Calculated properties

At the DFT-HSE06 level, the point defect W_Al in w-AlN (charge +1, spin 1, about C3v symmetry, nucleus: N with 3 Al at 1.91 Å and 1 W at 2.09 Å, 2.09 Å from the atom with the most spin) shows a ¹⁴N A-tensor eigenvalue of smallest magnitude of -1.37 MHz, an intermediate-magnitude principal value of the ¹⁴N hyperfine tensor of -1.37 MHz, a largest-magnitude principal component of the nitrogen-14 hyperfine interaction of -5.12 MHz and a core polarisation term of the ¹⁴N isotropic HFCC of -1.06 MHz.